Simulation summary

At the r2SCAN-D4//ωB97X-D3(BJ) level, the gas-phase dissociative ionization e⁻ + SnMe3(dmp) → SnMe2(dmp) + CH3⁺ + 2 e⁻ (dmp: 3-dimethylaminopropyl) (remark: not checked against measurements) shows a thermochemical threshold energy at 0 K of 12.75 eV.
According to rev-vdW-DF2, the band of the bend of OH bonded to two Hf (the 2nd highest in wavenumber of 3 such; 4 modes per cell) at the reacting site before the step O-H* + HfCl4 → O-HfCl3* + HCl on hydroxylated monoclinic HfO2(001) slab carrying 7.6 bridging OH groups per square nanometer (cell covering 1.1 square nanometres) (remark: such values missed their lab check in r2SCAN+rVV10) has a harmonic wavenumber (intensity-weighted mean) of 692 cm-1.